DFT results

BiSb$_{3}$P$_{4}$Te$_{4}$ in No. 1 by r²SCAN+D3(BJ) (remark: doubtful) => average electron effective mass 0.44 mₑ
Y$_{2}$O$_{2}$Te in No. 139, (110)-plane biaxial strain: -1% by rSCAN (remark: doubtful) => average electron effective mass 1.80 mₑ
Li$_{6}$TaBiO$_{8}$ in No. 42 by r²SCAN => average electron effective mass 1.08 mₑ
LiLuNiSn in No. 216 by LAK => average electron effective mass 0.62 mₑ
Cu$_{3}$AgNb$_{4}$O$_{12}$ in No. 1, external pressure of 7.5 GPa by rMS-RPBEl => average electron effective mass 0.96 mₑ
AgSbS16F6 in C2/c, at 1.5 GPa by r²SCAN+D3(BJ) (remark: doubtful: two programs disagree under rVV10) => average electron effective mass 1.67 mₑ
Al$_{6}$AsP$_{5}$ in No. 8, -1% axial strain in the [001] direction by GGA-PBEsol => average electron effective mass 0.32 mₑ
C$_{8}$H$_{12}$S$_{4}$ in No. 2, external pressure of 1 GPa by HSE06+D3 (remark: doubtful) => average electron effective mass 1.86 mₑ
Y$_{4}$Hf$_{3}$Ge$_{3}$O$_{18}$ in No. 8 by r²SCAN+rVV10 (remark: doubtful) => average electron effective mass 0.66 mₑ
monoclinic Ba$_{2}$BiSbO$_{6}$ by DFT-LDA (remark: doubtful) => average electron effective mass 0.35 mₑ
PbSr$_{4}$O$_{5}$ in No. 12, lattice parameters set to BaSr$_{4}$O$_{5}$ values by r²SCAN (remark: doubtful) => average electron effective mass 1.64 mₑ
C$_{4}$H$_{9}$N$_{7}$ in No. 11 by HSE06+D3(BJ) => average electron effective mass 1.87 mₑ